Computed values

Calculations on the initial uptake of tricarbonyl(trimethylenemethane)ruthenium after the inhibitor acetic acid (100 Pa; a layer with a one-molecule gap in each cell wherever it stays, which leaves SiOCH with none) on bare Ru(0001) versus methylated amorphous SiO2 (a model of SiOCH), with 2.8 Si-CH3 and 1.4 OH per nm² (partial pressure of the precursor: 10 Pa) with transition-state theory on rev-vdW-DF2//r2SCAN+rVV10 (no better than guessing on published processes) (remark: this method missed its lab check on sticking probabilities; first steps on ideal surfaces, not a film's selectivity; one patch of a glass that a learned potential made; the limits are for a further step that takes 1 s or no time; the slab may have a lower form; this approach missed its lab check on selectivity; uptake on Ru(0001) is rough; uptake on SiOCH may be too low) yield a lower bound on the base-10 logarithm of the uptake rate on Ru(0001) relative to SiOCH at 250 °C of -12.6, a lower bound on the base-10 logarithm of the uptake rate on Ru(0001) relative to SiOCH at 350 °C of -10.7, an upper limit of log10 of the uptake rate on Ru(0001) over that on SiOCH at 250 °C of -10.2 and an upper limit of log10 of the uptake rate on Ru(0001) over that on SiOCH at 350 °C of -6.5.